{"formula": "MnRh2Ga", "sg": "Fm-3m", "case": "(110) surface, 8.4 Å film", "xc": "r2SCAN", "workfunction [eV]": 4.59}
{"formula": "TiV3", "sg": "P4/nmm", "case": "(100) surface, 4.5 Å film", "xc": "r2SCAN+rVV10", "workfunction [eV]": 3.69}
{"formula": "Ir3Co4", "sg": "R3m, no. 160", "case": "(11-20)-oriented surface, d_slab = 5.2 Å", "xc": "r2SCAN", "remark": "doubtful", "workfunction [eV]": 4.77}
{"formula": "FePd5", "sg": "Cmmm, no. 65", "case": "(010)-oriented surface, d_slab = 17.2 Å", "xc": "PBEsol", "workfunction [eV]": 5.00}
{"formula": "Sc3CoZn2", "sg": "P4/mmm, no. 123", "case": "(110)-oriented surface, d_slab = 9.0 Å", "xc": "HISS", "remark": "doubtful", "workfunction [eV]": 3.77}
{"formula": "NiAgCu2", "sg": "R-3m", "case": "(11-20) surface, 7.9 Å film", "xc": "LDA", "workfunction [eV]": 4.28}
{"formula": "rhombohedral Ni3Se2", "sg": "R32", "case": "(0001) surface, 19.0 Å film", "xc": "PBEsol", "workfunction [eV]": 5.21}
{"formula": "Ni2H", "sg": "P-3m1, no. 164", "case": "(10-11)-oriented surface, d_slab = 9.6 Å", "xc": "r2SCAN+rVV10", "workfunction [eV]": 4.87}
{"formula": "SiBiTe3", "case": "neutral Si-on-Bi antisite in a sheet, 30-atom cell", "xc": "r2SCAN", "workfunction [eV]": 4.99}
{"formula": "Au4Ag4Sn", "sg": "I4/mmm", "case": "(110) surface, 12.6 Å film", "xc": "r2SCAN", "remark": "doubtful", "workfunction [eV]": 4.57}
{"formula": "MgHfZn", "sg": "P4/nmm, no. 129", "case": "(100)-oriented surface, d_slab = 9.6 Å", "xc": "optB88-vdW", "workfunction [eV]": 3.74}
{"formula": "HfTi2V2N5", "sg": "I4/mmm, no. 139", "case": "(110)-oriented surface, d_slab = 6.3 Å", "xc": "HSE06", "workfunction [eV]": 2.76}
{"formula": "Sr8Ag", "sg": "I4/mmm", "case": "(100) surface, 20.5 Å film", "xc": "HSE06", "workfunction [eV]": 2.58}
{"formula": "Hf4InC2Sb", "case": "(11-20) film, about 8 Å thick (on the ordered crystal's own axes)", "xc": "LDA", "workfunction [eV]": 3.60}
{"formula": "Pd2Ni", "case": "thin film exposing the (001) face, ≈12-Å-thick layer, film plane {110} in the underlying cubic frame, outermost Pd exchanged for Rh", "xc": "PBEsol", "workfunction [eV]": 4.55}
{"formula": "CoNiCu4", "sg": "P3m1", "case": "(11-20) surface, 7.5 Å film", "xc": "PBEsol", "workfunction [eV]": 4.53}
{"formula": "Zr3NbS8", "sg": "R-3m, no. 166", "case": "atomically thin sheet, 1 ML", "xc": "rVV10", "workfunction [eV]": 5.54}
{"formula": "W2NiP3", "sg": "C2/m, no. 12", "case": "(100)-oriented surface, d_slab = 18.2 Å", "xc": "mBEEF", "workfunction [eV]": 4.67}
{"formula": "Mg3ScNi4", "sg": "P4/mmm, no. 123", "case": "(110)-oriented surface, d_slab = 10.9 Å", "xc": "HSE06", "workfunction [eV]": 3.99}
{"formula": "Hf3Se2", "sg": "I4/mmm, no. 139", "case": "atomically thin sheet, 1 ML", "xc": "r2SCAN+rVV10", "remark": "doubtful", "workfunction [eV]": 3.90}
{"formula": "RbCuFCl2", "sg": "I4/mcm", "case": "(100) surface, 3.6 Å film", "xc": "HSE12s", "workfunction [eV]": 6.23}
{"formula": "Zr2Ni3CuGa2", "sg": "P3m1", "case": "(11-20) surface, 8.2 Å film", "xc": "r2SCAN", "workfunction [eV]": 4.31}
{"formula": "BaRh4Sn6", "sg": "I-42m, no. 121", "case": "(001)-oriented surface, d_slab = 9.6 Å", "xc": "optB88-vdW", "workfunction [eV]": 4.35}
{"formula": "La3Ru2Cu4", "sg": "C2/m, no. 12", "case": "(110)-oriented surface, d_slab = 7.8 Å", "xc": "r2SCAN+SOC", "workfunction [eV]": 3.07}
{"formula": "V4Cr", "sg": "R-3m, no. 166", "case": "(10-11)-oriented surface, d_slab = 13.8 Å", "xc": "PBEsol", "workfunction [eV]": 3.79}
{"formula": "TiNbMo5", "sg": "Fmm2, no. 42", "case": "(010)-oriented surface, d_slab = 11.2 Å", "xc": "optPBE-vdW", "workfunction [eV]": 4.67}
{"formula": "CrCoP", "sg": "Pnma, no. 62", "case": "(010)-oriented surface, d_slab = 3.5 Å", "xc": "HSE06", "remark": "doubtful", "workfunction [eV]": 4.57}
{"formula": "RhIn2", "sg": "Fm-3m, no. 225", "case": "(111)-oriented surface, d_slab = 7.2 Å", "xc": "rMS-RPBEl", "workfunction [eV]": 4.04}
{"formula": "PtZnIn", "sg": "F-43m, no. 216", "case": "(110)-oriented surface, d_slab = 6.5 Å", "xc": "TM", "workfunction [eV]": 4.28}
{"formula": "ZrNbN", "sg": "P4/nmm, no. 129", "case": "(100)-oriented surface, d_slab = 6.6 Å", "xc": "PBEsol", "workfunction [eV]": 3.29}
{"formula": "Au3In2Bi2", "sg": "C2/m, no. 12", "case": "(110)-oriented surface, d_slab = 12.2 Å", "xc": "HSE06", "remark": "doubtful: the cells may differ in a second way, such as a distortion that only some of them made, so their differences needn't come from the stated change", "workfunction [eV]": 4.06}
{"formula": "InSn2Sb", "sg": "I-42d", "case": "(110) surface, 7.0 Å film", "xc": "PBEsol", "remark": "doubtful: the k-mesh, or the interpolation on it, may be too coarse", "workfunction [eV]": 4.26}